Sc3Rh2Ag3 (P-62m)
functional: r²SCAN
mean density of states in a window of roughly ±0.2 eV centred on EF: 0.528 states/eV per atom

CaWF6 (Fm-3m)
functional: LAK
mean density of states in a window of roughly ±0.2 eV centred on EF: 1.869 states/eV per atom

K2TaAlO6 (potassium tantalum aluminum oxide) (#225), uniaxially strained by -4.5% along [001]
functional: r²SCAN
mean density of states in a window of roughly ±0.2 eV centred on EF: 0.593 states/eV per atom
total energy per atom referenced to zero strain: 23.50 meV/atom
σ_uniaxial (tensile > 0): -15.16 GPa

Ni2PtCu4Al3 (P3m1)
functional: LAK
mean density of states in a window of roughly ±0.2 eV centred on EF: 0.373 states/eV per atom